Compound	Symmetry	Case	Theory	Remark	net magnetic moment of the defect with charge -2 [μ_B]
hafnium oxide (HfO2)	Pca21	Zr–vacancy defect pair (Zr_Hf–V_Hf)	HSE06 hybrid DFT	Zr_Hf–v_Hf can rearrange into a lower defect	0